First-principles data

Ti7MnGe4 (C2/m), -0.8% biaxial strain in the (001) plane by LDA => density of electronic states g(E) within roughly 0.4 eV on either side of the Fermi level 0.718 states/eV per atom